compound, symmetry, system, functional, remark, E_form [eV]
Ag₅Ge₂O₆, P-31m, "neutral Ge on the Ag site (10-fold site), 39-atom host supercell, chemical potentials taken from the elemental phases", AM05, doubtful: it includes the strain energy of another functional's geometry, -0.60
AgCu₂Ni₃Sn₂, P-4m2, "neutral Ag on the Cu site, 32-atom host supercell, chemical potentials taken from the elemental phases", r2SCAN meta-GGA, -, 0.43